ωB97M-V//ωB97X-D3(BJ) predicts that gaseous InH2(NHMe2) (name: (dimethylamine)dihydridoindium) (remark: not checked against measurements) has an adiabatic electron affinity (AEA) with the anion as a loose complex of fragments of 0.93 eV. RPA@PBEsol//r²SCAN+rVV10 predicts that the reaction HF(g) → HF(surface, split or whole) on hydroxylated monoclinic HfO2(-111) with 2.3 terminal and 2.3 bridging OH per nm², after adsorption of 0.8 HF per nm² (lateral cell area of 1.31 nm²) (remark: not checked against measurements) has a mean differential reaction energy over the range from zero to this coverage of -1.85 eV.